Simulation summary

Compound	System	Method	Remark	Result
gas-phase dissociation CuCl(NCMe)⁺ → CuCl + MeCN⁺	NCMe: acetonitrile	ωB97M-V//ωB97X-D3(BJ)	not checked against measurements; unsure, as CCSD(T) disagrees; the double hybrid and the other functionals disagree	dissociation energy D_0 4.84 eV
amorphous InGaZnO4 with a low mass density of 4.75 g cm⁻³	In atom (with a share of the trapped electrons; neighbours O at 2.11, 2.11 and 2.17 Å; nearest metal Ga at 2.68 Å; 1.59 Å from the defect) at an O vacancy (charge 0; the missing O was bonded to 1 In and 2 Ga; nearest metals In at 1.6 Å, Ga at 1.6 Å, Ga at 2.5 Å, Ga at 3.3 Å and Ga at 3.6 Å)	LAK on r²SCAN geometries	such values missed their lab check, which had only other elements; a learned potential made the glass; includes a lasting rearrangement of the glass	nuclear quadrupole interaction constant C_Q(¹¹⁵In) -266 MHz; EFG asymmetry parameter η 0.50
gaseous SbOBr2	name: dibromooxoantimony	ωB97M-V//ωB97X-D3(BJ)	-	energy change of the anion on relaxation from the neutral geometry -0.47 eV
the reaction SiIN(C(CH3)(NCH(CH3)2))(CH(CH3)2)* → iPr-amd* + SiI* on Ni-terminated δ-Ni2Si(100) (axes b < a < c)	iPr-amd: N,N'-diisopropylacetamidinate	rev-vdW-DF2	this method missed its lab check; the surface itself rearranges; the barrier may be too low, as DFT didn't follow the whole path	activation energy from the adsorbed reactant 0.79 eV